Computed values

Crystal, Space group, Method, Bulk modulus K [GPa]
cubic MnCoNiTl, #216, PET-OMat-S (machine-learned potential), 118
orthorhombic TaNbSb2O10, #38, HISS, 94
monoclinic Cd2Hg2SSe3, #6, PBEsol, 53
ScPt5S, P4/mmm, PBEsol, 205
La2Ni3Ge, P-6m2, MACE-MPA-0 (machine-learned potential), 81
hexagonal YRuAl, #189, PBEsol, 119
VHf2WC4, Pmmm, PBEsol, 289
tetragonal ScZrV2Sb2, #107, HSE06, 129
tetragonal Mg4CuGa, #97, HSE06, 50
orthorhombic Sr5CaAs4P2, #38, PET-OMAD-S (machine-learned potential), 44
orthorhombic Ga3BP4, #38, GFN1-xTB (tight binding), 83
tetragonal MoAgPt, #107, PET-OMAD-S (machine-learned potential), 198
orthorhombic Co4Pt2Ni2Al3Si, #42, PBEsol, 158
orthorhombic LaYPdCu, #38, MACE-MPA-0 (machine-learned potential), 59
tetragonal Cs2KOI, #123, PBEsol, 18
orthorhombic SrCaIr2Fe2Ge4, #21, SevenNet-l3i5 (machine-learned potential), 78